DFT results

r²SCAN+rVV10 predicts that the etch step (*Ge)2(*GeH)GeH + H2(g) → (*Ge)(*GeH)GeH2 + *GeH (H2 breaking the Ge-Ge back bond) on (2×1)-reconstructed Ge(100) surface with each dimer atom capped by a single H (1.28 nm² cell) has a length of the new Ge-H bond in the product (shorter of two) of 1.53 Å and a length of the new Ge-H bond in the product (longer of two) of 1.53 Å.
r²SCAN+rVV10 predicts that the etch step (*Si)2GeF2 + H(g) → (*Si)GeHF2 + *Si• (H• breaking the Ge-Si back bond, from the Ge side; once the site has reacted with 1 F2) on Si0.5Ge0.5(100) 2×1 with a single F bonded to each dimer atom (at a site where one Ge atom starts bonded to F at 1.72, F at 1.77, Si at 2.39, Si at 2.40 Å, 1.22 nm² cell) (remark: one random arrangement of the alloy) has a length of the newly formed Ge-H bond in the product of 1.52 angstrom.